| crystal | system | theory | remark | oxygen-17 quadrupolar coupling C_Q [MHz] | asymmetry parameter of the nuclear quadrupole interaction |
|---|---|---|---|---|---|
| amorphous InGaZnO4 (cooled at 3 K/ps) | O atom (bonded to 2 In, 1 Ga and 1 Zn; 3.27 Å from the defect) at an O vacancy holding one H (charge +1; as H on metal; the missing O was bonded to 1 In, 1 Ga and 1 Zn; nearest metals In at 1.7 Å, Ga at 2.1 Å, Zn at 2.2 Å, Zn at 2.8 Å and Ga at 3.0 Å) | r²SCAN | such values missed their lab check; a learned potential made the glass | -3.14 | 0.26 |